Formula  Functional  Expected number of nuclear memories per defect  T2* [µs]  Transverse relaxation time T2 [ms]
NV⁻ in 3C-SiC at (+0.8, +0.8, 0)% strain, 1.1% ¹³C and 4.7% ²⁹Si  VASP (HSE06) and PyCCE  0.570  2.10  1.42
NV⁻ in diamond with side Ge at (−1, −1, 0)% strain, 0.7% ¹³C  Ours   (PBE, 216 sites) and PyCCE  0.223  2.52  1.37